First-principles data

1. ScNiSb (100) [F4̄3m] on a BaTiO₃ (100) [Amm2] substrate: r2SCAN+rVV10 work of separation per unit area 1.59 J/m2, minimum distance across the interface d_min 1.80 Å, interface dipole Δ -0.10 eV